DFT results

Calculations on Fe7Mn (space group Cmmm) ((010) in-plane biaxial strain of +1%, no out-of-plane cell relaxation) with MEAM (force field) yield an energy relative to the unstrained cell of 2.839 meV/atom and a mean in-plane stress, positive in tension of 3.753 GPa.

With DFT (PBE), we obtain for SnGeSTe (space group Cm) (ε_[010] = -1%, uniaxial) an energy relative to the unstrained cell of 0.466 meV/atom and a uniaxial stress, positive in tension of -0.516 GPa.

With DFT-LDA, we obtain for an atomically thin sheet of W2S3Se (biaxial in-plane strain ε = +4%) (remark: doubtful) an ionization potential of 5.44 eV.

With rev-vdW-DF2, we obtain for GeSnO2 (space group P4/nmm) a hole mass (harmonic mean over directions) of 2.981 m_e.

Calculations on shandite Sn2Co3S2 (under biaxial strain of +0.5% in the (0001) plane) with DFT (PBEsol) yield a net moment of 0.14 μB per atom. Experimentally, unstrained Sn2Co3S2 (shandite, R-3m) has a saturation moment per atom of 0.13 μB.

Calculations on Li2TaNbO6 (space group R3) with DFT (PBE) yield a volume of 10.9 Å³ per atom.

Calculations on CdZnSSe (space group Pmc21) with DFT (PBEsol) yield a lattice constant a of 3.994 Å, a lattice constant b of 7.043 Å, a lattice constant c of 6.668 Å, a density of 5.114 g/cm³, a mean distance to the nearest neighbour of 2.418 Å and a shortest distance from Cd to its first shell of neighbours of 2.526 Å.

Calculations on HgZnSe2 (space group P3m1) (+1% uniaxial strain along [0001]) with DFT (PBEsol) (remark: without LO-TO splitting) yield a top optical phonon of 203 cm⁻¹.

Calculations on Ni2AgSn (space group Fm-3m) (+0.8% biaxial strain in the (111) plane) with DFT (PBEsol) yield a volume of 14.2 Å³ per atom.

Calculations on ZrRuN2 (space group P-6m2) with PW91 yield an energy of formation of -0.43 eV per atom.

With r2SCAN meta-GGA, we obtain for SnZrHfO6 (space group P3m1) an energy of formation of -3.07 eV per atom.

Calculations on SnPbLi2 (space group P4/mmm) (ε_[110] = +3%, uniaxial) with MACE-MPA-0 (machine-learned potential) yield a lowest optical phonon at the zone centre (negative if imaginary) of -28.57 cm⁻¹.

With DFT (PBEsol), we obtain for AlCoMnNb (space group F-43m) (under biaxial strain of -0.5% in the (001) plane) an energy relative to the unstrained cell of 0.880 meV/atom and a mean in-plane stress, positive in tension of -2.091 GPa.

Calculations on zinc blende InN (under biaxial strain of -3% in the (001) plane) with DFT-LDA yield a lowest optical phonon at the zone centre (negative if imaginary) of 472.0 cm⁻¹.

Calculations on AgMo7 (space group C2/m) with PET-OMat-S (machine-learned potential) yield a lowest optical phonon at the zone centre (negative if imaginary) of 77.96 cm⁻¹.

Calculations on Al2Ga4P3As3 (space group P3m1) (ε_[11-20] = +0.5%, uniaxial) with GFN1-xTB (tight binding) yield an energy relative to the unstrained cell of 0.141 meV/atom and a uniaxial stress, positive in tension of 0.425 GPa.